First-principles data

r2SCAN run on Mg2 O7 V2 [C2/m, #12], under biaxial strain of -0.5% in the (100) plane (remark: without LO-TO splitting) finished: maximum zone-center phonon frequency (no LO-TO splitting) = 937 cm⁻¹
PBEsol run on Ag2CO3 [P21/m], +1.5% biaxial strain in the (010) plane (remark: without LO-TO splitting) finished: maximum zone-center phonon frequency (no LO-TO splitting) = 1497 cm⁻¹
PBE0 run on Ba2 Cr1 O6 Sb1 [Fm3̄m, #225] (remark: without LO-TO splitting) finished: maximum zone-center phonon frequency (no LO-TO splitting) = 766 cm⁻¹
HSEsol run on C1 Hf2 Ti2 [P3̄m1, #164] (remark: without LO-TO splitting) finished: maximum zone-center phonon frequency (no LO-TO splitting) = 609 cm⁻¹
LDA run on Al3 B1 N2 P2 [P4̄m2, #115], under biaxial strain of +0.8% in the (001) plane (remark: without LO-TO splitting) finished: maximum zone-center phonon frequency (no LO-TO splitting) = 726 cm⁻¹
r2SCAN run on SiGe3 [R3m] (remark: without LO-TO splitting) finished: maximum zone-center phonon frequency (no LO-TO splitting) = 405 cm⁻¹
optPBE-vdW run on ZrAlSe [P4/nmm] (remark: without LO-TO splitting) finished: maximum zone-center phonon frequency (no LO-TO splitting) = 359 cm⁻¹
PET-OMat-S (machine-learned potential) run on As1 Au4 Bi3 Ca4 [Imm2, #44] (remark: without LO-TO splitting) finished: maximum zone-center phonon frequency (no LO-TO splitting) = 196 cm⁻¹
LDA run on Bi4 Sb2 Se3 [P3̄m1, #164], in the Bi₄As₂Se₃ lattice (remark: without LO-TO splitting) finished: maximum zone-center phonon frequency (no LO-TO splitting) = 171 cm⁻¹
HSE06 run on Au1 F5 Sr1 [P1̄, #2] (remark: without LO-TO splitting) finished: maximum zone-center phonon frequency (no LO-TO splitting) = 606 cm⁻¹
r²SCAN+rVV10 run on Br6 Na2 Ru1 [R3̄, #148] (remark: without LO-TO splitting) finished: maximum zone-center phonon frequency (no LO-TO splitting) = 227 cm⁻¹
SevenNet-0 (machine-learned potential) run on Cr3 Ti1 [Immm, #71] (remark: doubtful: it relaxed to a cell whose proportions differ from the given one's by over 8%; without LO-TO splitting) finished: maximum zone-center phonon frequency (no LO-TO splitting) = 292 cm⁻¹